Simulation summary

* Si(100)-(2×1), with one OH and one H on each dimer, and every OH on the same side of the row, then modified (OH replaced by F: 1.7 per nm²), recoil ejection of F from the surface, kick along the outward normal to the F atom, which has 1 F-Si bond to the surface and lies 0.66 Å below the highest atom, 1.18 nm² cell at 0 K, one trajectory after a recoil of 6.878 eV: r2SCAN molecular dynamics E⊥(F) at t = 6.72 fs 5.32 eV, E⊥(F) at t = 14.71 fs 3.54 eV, E⊥(F) at t = 23.7 fs 2.36 eV, E⊥(F) at t = 34.2 fs 1.67 eV, E⊥(F) at t = 47.7 fs 1.25 eV, E⊥(F) at t = 62.7 fs 1.05 eV